DFT results

* In4Ga2As5Sb [P2], neutral Ga vacancy, 24-atom cell, from the pure elements: WC (remark: doubtful: it includes the strain energy of another functional's geometry) E_form 2.92 eV
* Sc4InBiN2 [P-6m2]: hybrid DFT (HSE06) DOS near EF (about ±0.4 eV) 0.405 states/eV per atom
* monoclinic HfTaSe2Te2 [Cm, monoclinic], atomically thin sheet, 1-layer-thick film: rVV10 (remark: doubtful) work function 4.54 eV
* Sc4RuCo [I422]: DFT (PBEsol) minimum optical phonon frequency ω_min at the Γ point (imaginary modes negative) 76.73 cm-1
* monoclinic W2S3Te [C2/m, monoclinic], atomically thin sheet, number of layers: 3: rVV10 reciprocal of the direction-averaged inverse hole effective mass 0.699 m₀
* tetragonal Pd4Pt2AlIn [I4/mmm, tetragonal]: r²SCAN+D3(BJ) DOS near EF (about ±0.4 eV) 0.706 states/eV per atom, excess enthalpy over a mechanical mixture of Fm-3m Pd6AlIn and Fm-3m Pt6AlIn -3.714 meV per atom
* FeCo5Al6 [Cmmm], (010) surface, 6.0 Å film: WC net magnetization 0.26 μB/atom
* orthorhombic Hf4Bi5Sb3 [Fmm2, orthorhombic]: HSE12s+SOC excess enthalpy over a mechanical mixture of P4/nmm HfSb2 and P4/nmm HfBi2 4.560 meV per atom
* tetragonal FrCdP(100) surface [P4/nmm, tetragonal], 6.7 Å thin film: mBEEF electron affinity χ 2.68 eV
* monoclinic In3GaTeS3 [Pm, monoclinic]: DFT (LDA) (remark: doubtful: it includes the strain energy of another functional's geometry) formation energy from the elements -0.48 eV per atom
* hexagonal SrAs2O6(10-11) surface [P6_3/mcm, hexagonal], 7.9 Å thin film: HSE03 calculated direct band gap 4.749 eV
* tetragonal FeCu2Al4 [I4/mmm, tetragonal]: DFT (r2SCAN) DOS near EF (about ±0.4 eV) 0.469 states/eV per atom
* hexagonal Y3Ir2RhZn3 [P-62m, hexagonal]: AM05 (remark: doubtful: it includes the strain energy of another functional's geometry) formation energy from the elements -0.63 eV per atom
* LiTaCoGa [F-43m]: HSE12 calculated maximum gap around the Fermi energy 1.794 eV, calculated HOMO-LUMO energy gap ΔEHL 1.794 eV
* rhombohedral In3Al2Sb5(11-20) surface [R3m, rhombohedral], 9.0 Å thin film: DFT (r2SCAN) electron affinity χ 3.88 eV
* hexagonal WMo3Ru4(11-20) surface [P-6m2, hexagonal], 5.5 Å thin film: r²SCAN+SOC (remark: doubtful: it includes the strain energy of another functional's geometry) specific surface energy 2.85 J/m2